Calculated properties

Formula  Symmetry  Method  Remark  Formation energy referenced to the P4/mmm phases of MgInBr2Cl and MgInI2Cl [meV/atom]
orthorhombic In2Mg2I3BrCl2  #69  BEEF-vdW  doubtful: the cell and its end members may not have kept one structure  5.456